1. trigonal lanthanum aluminum tungsten oxide (LaAlWO$_{6}$) [P$\bar{3}$1c]: r2SCAN cell volume per atom 12.8 Å3/atom
2. tetragonal TiNi$_{2}$Pd intermetallic [P4/mmm], (111)-oriented surface, slab: large: BEEF-vdW, on RPBE's structures adsorption energy ΔE_C calculated with the BEEF-vdW functional 2.04 eV, adsorption energy ΔE_O calculated with the BEEF-vdW functional -1.10 eV, difference in adsorption energies ΔE$_{ads}$(C) − ΔE$_{ads}$(O) at the BEEF-vdW level 3.14 eV